r2SCAN-L gives ordered In$_{0.25}$Ga$_{0.5}$Al$_{0.25}$Sb$_{0.75}$As$_{0.25}$ (space group No. 38) a volume of 29.0 Å³ per atom.
HSE predicts that Zn3SeTe2 (space group Imm2) has a computed smallest direct gap of 2.052 eV and a hole mass (harmonic mean over directions) of 0.268 m_e.
AM05 predicts that the Ir-Pt-Cu compound IrPtCu$_{6}$ (space group No. 123) has a density of states within about 0.2 eV of the Fermi level of 0.675 states/eV per atom.
GGA-PBEsol predicts that ordered RbBr$_{0.75}$I$_{0.25}$ (space group No. 65) has a lowest optical phonon at the zone centre (negative if imaginary) of 28.92 cm⁻¹, a mean electronic relative permittivity of 2.665 and a long-wavelength refractive index (mean over directions) of 1.633.
r2SCAN+D3(BJ) predicts that ZnAl$_{2}$Se$_{3}$S (space group No. 8) has a mean electronic relative permittivity of 5.461 and a long-wavelength refractive index (mean over directions) of 2.337.
HSE gives chromium cadmium gallium fluoride (CrCdGaF$_{6}$) (space group No. 149) a formation energy of -2.47 eV per atom.
GGA-PBEsol predicts that scandium thallium indium chloride (ScTl$_{2}$InCl$_{6}$) (space group No. 146) (-1.5% uniaxial strain parallel to [1$\bar{1}$00]) has a volume of 30.5 Å³ per atom.
GGA-PBEsol predicts that NaRbKAs (space group F-43m) has a density of states within about 0.2 eV of the Fermi level of 0.957 states/eV per atom and a mean Fermi velocity of 0.766 10⁵ m/s.
GGA-PBEsol predicts that the Zr-Rh-Pd compound ZrRh$_{2}$Pd (space group No. 123) has a lowest optical phonon at the zone centre (negative if imaginary) of 152.8 cm⁻¹, a resistivity from phonons at 300 K (in the basal plane) of 13.24 μΩ cm, a resistivity from phonons at 300 K (along c) of 13.42 μΩ cm, an electron-phonon coupling constant λ of 0.322 and an electrons' mean free path at 300 K of 6.999 nm.
MEAM (force field) gives the Ti-Ni compound TiNi$_{5}$ (space group No. 65) (-2% uniaxial strain parallel to [001]) a volume of 11.6 Å³ per atom.
GGA-PBEsol gives CoPt7 (space group Fm-3m) a volume of 14.6 Å³ per atom.
PET-OMat-S (machine-learned potential) gives Nb4CSb2P (space group P-3m1) (remark: without LO-TO splitting) a highest zone-center phonon frequency of 518 cm⁻¹.
HSE gives NiAl3 (space group P-1) a density of states within about 0.4 eV of the Fermi level of 0.367 states/eV per atom.
DFT-LDA predicts that the Sc-Co-Ni compound Sc$_{3}$Co$_{2}$Ni (space group No. 123) has a density of states within about 0.4 eV of the Fermi level of 0.695 states/eV per atom, a spin polarisation near the Fermi level of 2.10 % and a largest spin moment on one atom of 0.208 μB.
GGA-PBEsol predicts that orthorhombic calcium metagermanate perovskite (ε$_{biax}$ = -1.5% in the (100) plane) has a lowest optical phonon at the zone centre (negative if imaginary) of 145.2 cm⁻¹, a mean electronic relative permittivity of 4.483 and a long-wavelength refractive index (mean over directions) of 2.117.
HSE gives CaMg$_{3}$H$_{4}$N$_{4}$ (space group No. 3) (remark: doubtful: the cell and its end members may not have kept one structure) an energy of mixing from MgHN and CaHN in the Ama2 structure of 53.04 meV/atom.